First-principles data

Within r2SCAN+rVV10, Sr2RuC18H18Br6 in P-3 is found to have a bulk modulus B of 41 GPa.
Within r2SCAN+D4, TeS in P3221, No. 154 is found to have a bulk modulus B of 18 GPa.
Mg7Ti9N16 in P-42m, No. 111 was studied in r2SCAN meta-GGA, where its bulk modulus B equals 222 GPa.
Within r2SCAN+rVV10, Dy6MgSc2HfS14 in Pm, No. 6 is found to have a bulk modulus B of 89 GPa.
Within r2SCAN+rVV10, MgCdSb4 in F222 is found to have a bulk modulus B of 36 GPa.
LiYVWO6 in R3, No. 146 was studied in r2SCAN+U, where its bulk modulus B equals 124 GPa.
Within r2SCAN+rVV10, NaSc2ZrO2N2 in R-3m is found to have a bulk modulus B of 158 GPa.
Within r2SCAN meta-GGA, TiTaNbO4N2 in P-1, No. 2 is found to have a bulk modulus B of 252 GPa.
MnBeB3 in P21/m, No. 11 was studied in r2SCAN meta-GGA, where its bulk modulus B equals 244 GPa.
CaMg5Pd in Cmcm, No. 63 was studied in r2SCAN meta-GGA, where its bulk modulus B equals 44 GPa.
MgHfTe2Br2 in P-3m1 was studied in r2SCAN+D4, where its bulk modulus B equals 20 GPa.
Within r2SCAN meta-GGA, Sc2BeC2 in I4/mmm, No. 139 is found to have a bulk modulus B of 133 GPa.